First-principles data

- amorphous phase of HfAl₂O₅, reaction Hf-O + NH3 → Hf-NH2 + H-O of one molecule with one Hf-O bond, for a single site chosen for its low-energy transition state, bond length 1.95 Å, the Hf under attack bound to 6 O and the departing O to 1 Al and 1 Hf at 161° to that bond: PBE0-D3(BJ) on r2SCAN+rVV10 geometries (remark: barely checked against measurements; a learned potential made the glass; other bonds change too; probably about 0.2 eV too low, to judge by coupled cluster on molecules; the search is unsure in glasses with a metal; the attacked bond doesn't fully break; includes a lasting rearrangement of the glass) TS energy (relative to the isolated molecule and bare glass) 0.81 eV
- single In atom adsorbed at the B step edge (triangular microfacet) of Au(111): transition-state theory on RPBE with r2SCAN+rVV10's prefactor (remark: the same calculation in r2SCAN+rVV10 missed its lab check on barriers) single-path hop rate of a step-attached adatom along the step foot at 25 °C 6.3e+10 s⁻¹
- theta-Al₂O₃ (space group C2/m), migration of the In interstitial, path: the lowest for long-range travel along one line, charge +1: r2SCAN (remark: a rival form or path lies close; not checked against measurements) activation volume for migration (positive when the barrier increases with pressure) -5.6 Å3, strain derivative of the migration barrier for biaxial strain in the (001) plane (tensile positive) 6 meV/%, change in migration barrier per unit tensile strain, uniaxial stress along [100] 21 meV/%
- N-vacancy–2H complex near the interface of a Si₃N₄ overlayer on the polar GaN faces, at a depth of 6.0 Å in GaN, measured from interface 2 between its N face (0001̄) and Si₃N₄: TASK (remark: one site in one model; shallow levels aren't counted; its depth differs with its charge) q(EF = E_VBM), GaN 3 e, charge state with the lowest formation energy for EF at the CBM of GaN -1 e
- β-Si3N4(0001) with 6.0 NH2 and 6.0 NH per nm², band of the antisymmetric N-H stretch of weakly hydrogen-bonded NH2 bonded to Hf and Si (one mode per cell) at the reacting site after the step N-H* + HfCl4 → N-HfCl3* + HCl, 1.5 nm² cell: PBEsol (remark: the product may have lower forms) mean bond distance of the stretching bonds 1.025 angstrom
- monoclinic ZrO2 (space group P21/c), Ga on Zr's site next to Hf on Zr's site, charge 0, spin 1/2, about C1 symmetry, nucleus: Zr with 7 O at 2.03 to 2.28 Å, 2.28 Å from the atom with the most spin: DD-PBE0 on HSE06 geometries (remark: a lower, rearranged state exists; the isotropic part lacks core polarization) ⁹¹Zr dipolar hyperfine term T (A∥ = a_iso + 2T) 0.58 MHz
- amorphous In-Ga-Zn oxide (In:Ga:Zn = 2:3:1), O atom (bonded to 2 In and 1 Ga; 3.74 Å from the defect) at an O vacancy (charge +2; the missing O was bonded to 4 In; nearest metals In at 2.0 Å, In at 2.3 Å, In at 2.3 Å, In at 2.4 Å and Ga at 3.8 Å): LAK on r2SCAN geometries (remark: such values missed their lab check; a learned potential made the glass; includes a lasting rearrangement of the glass) electric quadrupole coupling constant C_Q of the O-17 nucleus 5.68 MHz
- near-interfacial O_i defect in an a-HfO₂/a-InGaZnO₄ stack, depth 1.6 Å in a-InGaZnO₄ from interface 1, coordination: 1 In + 1 O + 1 Zn (q = 0), 1 Hf + 1 In + 1 Zn (q = -2): HSE06 (remark: one site in one model; a metastable level; includes a wider rearrangement of the stack; not converged with the cell's size; this method missed its lab check; includes rebonding) vertical charge transition level above the VBM of amorphous InGaZnO₄ (charge -1 → -2) 3.37 eV, E_relax after vertical transition (-1 → -2) 2.05 eV, configuration-coordinate difference ΔQ between the -1 and -2 charge states 20.6 amu^½ Å
- a-InGaO (In:Ga = 3:1), O atom (bonded to 3 In and 1 Ga; 3.19 Å from the defect) at an O vacancy (charge 0; the missing O was bonded to 4 In; nearest metals In at 1.8 Å, In at 2.0 Å, In at 2.4 Å, In at 2.6 Å and In at 3.3 Å): r2SCAN (remark: such values missed their lab check; a learned potential made the glass; it may ionize in a larger cell) electric quadrupole coupling constant C_Q of the O-17 nucleus -1.29 MHz, quadrupole asymmetry parameter η 0.22
- 5-atom zinc nucleus on the surface of monolayer MoTe₂, most stable of the structures adsorbed flat: r2SCAN+rVV10 minimum Zn–Zn distance within the cluster 2.53 angstrom, min. distance to a surface tellurium atom 3.07 angstrom, cluster net charge from Bader analysis 0.26 e, Hirshfeld-partitioned net spin moment on the supported cluster 0.0 μ_B, binding energy of the cluster to the surface, relative to the free cluster in the same frozen geometry (positive if bound) 1.84 eV
- SiO2 on the polar faces of 4H-SiC, C atom (bonded to 1 N at 1.53 Å and 3 Si at 1.95 to 1.98 Å; bonded to the added N; 1.4 Å into the 4H-SiC from the interface at the Si face (0001) of 4H-SiC) at a Si dangling bond (backed by three C) with N in place of the Si (charge +1; spin moment 1 μB; 1.2 Å into the 4H-SiC from the interface at the Si face (0001) of 4H-SiC) in a stack: HSE06 ΔSCF (remark: atoms' shifts narrowly missed their lab check; one small model of the interface; the mean of any spin-split line) C 1s BE shift vs. the same atom without the defect 2.26 eV
- single Zn atom adsorbed at the B step edge (triangular microfacet) of Al(111): transition-state theory on r2SCAN+rVV10 (remark: this method missed its lab check on barriers; only a scale, as the barrier is under 3 kT) single-path rate of terrace migration by hopping at 250 °C 2.1e+11 s⁻¹, single-path rate of terrace migration by hopping at 400 °C 3.4e+11 s⁻¹
- cubic Cu (space group Fm3̄m), pair of substitutional Ta and S atoms on the Cu sublattice, periodic simulation cell of 108 sites: RPBE on rescaled r2SCAN geometries (remark: not checked against measurements; the interaction reaches far, so further shells and periodic images may matter; only an order of magnitude, with no vibrational entropy) equilibrium log₁₀[c_pair/(c1 c2)] in dilute solution at 100 °C (c1 and c2 for unpaired atoms, all concentrations per host atom) 5.0, equilibrium log₁₀[c_pair/(c1 c2)] in dilute solution at 400 °C (c1 and c2 for unpaired atoms, all concentrations per host atom) 3.3
- reaction Mo(C₆H₆)(CO)₃* + O* → Mo(C₆H₆)(CO)₂* + CO₂* on Mo(110) precovered with 9.1 O per nm², supercell area of 1.75 nm²: RPBE//rev-vdW-DF2 (remark: the barrier may be far too high, as the path may not begin at the reactant's lowest pose; the clean surface's cell may differ in width; the clean surface's value is doubtful) change in apparent activation energy relative to the clean surface, both measured from the gas phase 4.02 eV
- non-crystalline In–Ga–Zn oxide with [In]:[Ga]:[Zn] = 1:3:6, O atom (of a hydroxyl; neighbours Zn at 2.02 Å (which has 4 O), Zn at 2.08 Å (4 O), In at 2.46 Å (5 O); H at 0.989 Å; 0.99 Å from the defect) at interstitial H (charge +1; as a hydroxyl; nearest metals Zn at 2.2 Å, Zn at 2.4 Å, Ga at 2.4 Å, In at 2.7 Å and Zn at 2.8 Å), broadened by 1 eV, energy scale aligned to the experimental peak of ZnO: r2SCAN with a full core hole (remark: not checked against measurements; a learned potential made the glass) O K-edge σ_abs at peak 1 of 3 0.99 Mb, σ_abs at O K-edge peak 2 of 3 1.21 Mb, σ_abs at the 3rd of 3 O K-edge peaks 0.41 Mb
- aqueous conversion of [WO(C6H6O7)(OH)(H2O)] (distorted octahedral, doublet, ligand bound by 1 alcohol OH and 2 carboxyl O, protonated at carboxyl O and coordinated alcohol O) to [WO(C6H7O7)(OH)2] (octahedral, doublet, ligand bound by 1 alcohol OH and 2 carboxyl O, protonated at carboxyl O ×2 and coordinated alcohol O), balanced by liquid water; ligand, in any protonation state: citrate: r2SCAN-D4/SMD//B3LYP-D4 with no outer waters (remark: not checked against measurements) ΔG° at 25 °C 17.2 kJ mol⁻¹
- a 4-atom Nb cluster on bare WC(0001), ending in W, lowest flat-lying form: r2SCAN+rVV10 minimum Nb–Nb distance within the cluster 2.45 angstrom, min. distance to a surface tungsten atom 2.60 angstrom, cluster net charge from Bader analysis 0.64 e, Hirshfeld-partitioned net spin moment on the supported cluster 0.0 μ_B, binding energy of the cluster to the surface, relative to the free cluster in the same frozen geometry (positive if bound) 15.46 eV
- GaN, Mg-Li pair (Mg_Ga–Li_Ga), charge-state-specific ground-state geometry: HSE06 (remark: the pair may not be bound; not checked against measurements) minimum eigenvalue of the elastic dipole tensor P(q = -3), electron chemical potential at the VBM (positive for a defect that expands the host) 6.0 eV, intermediate principal value of the elastic dipole tensor (positive = expansive) for charge state -3, Fermi level at the VBM 6.4 eV, maximum principal elastic dipole, charge -3, EF − E_VBM = 0 (positive for expansion) 9.7 eV
- wet-chemical oxidation of the Si-Si bond in the silicon model cluster SiH₃-SiH₃ by aqueous HO₂⁻, 1 M etchant, +2 explicit H2O, multi-step oxidation: LC-ωPBE-D3(BJ)/SMD//B3LYP-D4 (remark: this method missed its lab check) complexation free energy at 25 °C (reactant complex minus separated reactants) 33.0 kJ mol⁻¹, Gibbs free energy change at 25 °C from the separated reactants to transition state 1 (Si-O bond-forming step) 35.0 kJ mol⁻¹, Gibbs free energy of the intermediate (bond intact) relative to the separated reactants at 25 °C 35.9 kJ mol⁻¹, ΔG(TS2) vs. separated reactants (Si–O forming, Si–Si and O–O breaking, 25 °C) 85.2 kJ mol⁻¹, ΔG of the product complex vs. separated reactants (25 °C) -482.4 kJ mol⁻¹
- α-cristobalite SiO2(101) with 4.9 single silanols per nm², band of the Si-O stretch of OH bonded to Si (mixed with the bend of OH bonded to Si; motion of the slab's own bonds; 6 modes per cell) at the reacting site before the step La-O-H* + HfCl4 → La-O-HfCl3* + HCl (earlier: LaCp3 binds at O-H and loses Cp as CpH, then H2O replaces the grafted group's Cp with OH, releasing CpH (twice)), 1.6 nm² cell: rev-vdW-DF2 (remark: not checked against measurements; other bonds also changed, which the equation doesn't show) IR intensity per cell from the dynamic dipole normal to the surface 420 km/mol
- rhombohedral LaAlO₃, H interstitial, charge -1, Ci symmetry, local vibrational mode: the 2nd highest of 3: r2SCAN Δω_harm (H→D at the defect) -295.9 1/cm, ν(H)/ν(D) (harmonic, H → D at the defect) 1.359
- non-crystalline In–Ga–Zn oxide with [In]:[Ga]:[Zn] = 5:1:3, O atom (bonded to 1 In, 1 Ga and 1 Zn; 2.64 Å from the defect) at an O vacancy (charge 0; the missing O was bonded to 1 In, 1 Ga and 1 Zn; nearest metals Ga at 1.4 Å, Zn at 1.6 Å, In at 2.1 Å, Zn at 3.3 Å and Zn at 3.4 Å): r2SCAN (remark: not checked against measurements; a learned potential made the glass; with the core hole its sign may differ) O 1s binding energy shift in the initial-state approximation, relative to the O mean in the pristine film -0.16 eV, initial-state contribution to the O 1s binding energy shift, referenced to the same atom with no defect present 0.08 eV
- Sn adatom on a free-standing 1H-MoTe₂ monolayer containing a single top-layer Te vacancy, landing site when arriving from above, periodic 62-atom sheet: r2SCAN+rVV10 absolute HOMO level on the vacuum scale, atom side -5.08 eV, bottom empty electronic level, measured from the vacuum level on the side where the atom sits -4.51 eV
- a-InZnO (In:Zn = 1:3), O atom (neighbours Zn at 2.00 Å (which has 4 O), Zn at 2.00 Å (4 O), Zn at 2.09 Å (4 O), In at 2.16 Å (5 O); 3.21 Å from the defect) at an O vacancy (charge 0; the missing O was bonded to 2 In and 2 Zn; nearest metals In at 1.5 Å, In at 2.0 Å, Zn at 2.5 Å, Zn at 2.9 Å and Zn at 3.0 Å), broadened by 1 eV, energy scale aligned to the experimental peak of ZnO: LAK with a full core hole on r2SCAN geometries (remark: such values missed their lab check; a learned potential made the glass; includes a lasting rearrangement of the glass) O K-edge XANES onset energy at σ = 0.25 Mb 531.99 eV, intensity-weighted mean energy of the O K-edge absorption (528–548 eV) 538.23 eV, X-ray absorption peak energy Ep (O K edge, 1st of 2 peaks) 533.4 eV, energy of the 2nd of 2 maxima in the oxygen K-edge X-ray absorption spectrum 545.1 eV